Computed values

Formula  Symmetry  System  Theory  Remark  Result
bare Ge(111), with adatoms and rest atoms (2×2)  -  recoil ejection of Ge from the surface, θ = 0° kick along the outward normal to the uppermost atom (Ge, 4 Ge-Ge bonds), 1.66 nm² cell, 0 K  r²SCAN molecular dynamics  this method missed its lab check on differences between elements' cohesive energies; from the kinematics of one elastic head-on hit from behind, so not a sputtering threshold  He ion energy at which the maximum energy transfer equals the threshold recoil energy 28.7 eV; Ne ion energy at which the maximum energy transfer equals the threshold recoil energy 8.36 eV; Ar ion energy at which the maximum energy transfer equals the threshold recoil energy 6.21 eV; Kr ion energy at which the maximum energy transfer equals the threshold recoil energy 5.72 eV; Xe ion energy at which the maximum energy transfer equals the threshold recoil energy 6.20 eV; knock-on threshold (incident electron energy) 162 keV
RuSi  Pm-3m  dissolved Os, rich limits set by the pure elements or spontaneous vacancies, ignoring other compounds  r2SCAN meta-GGA  this method missed its lab check; may not be converged with the cell's size; this route is in doubt  Ru-rich equilibrium activation enthalpy of diffusion via V_Si, with its most stable site as the zero of energy 5.68 eV; Q (V_Si mechanism, equilibrium, Si-rich, from the most stable site) 6.49 eV
cubic BN  -  Be(B)-Be(B) pair, charge -1, spin 1/2, about C2v symmetry, nucleus: B with 4 N at 1.49 to 1.58 Å, 1.49 Å from the atom with the most spin, mean of 2 alike  DD-PBE0 on HSE06 geometries  -  ¹¹B isotropic HFCC -15.7 MHz; ¹¹B anisotropic hyperfine constant b (A∥ = a + 2b) 1.69 MHz; e²qQ/h for ¹¹B -0.58 MHz; local spin population from Voronoi analysis -0.007 electrons
a-In-Ga-O (cation ratio In:Ga = 1:5)  -  Ga atom (bonded to 5 O at 1.85 to 2.10 Å), defect-free, melt-quenched sample 6  HSE06 on r²SCAN geometries  such values missed their lab check; a learned potential made the glass  NQCC C_Q for Ga-71 -21.1 MHz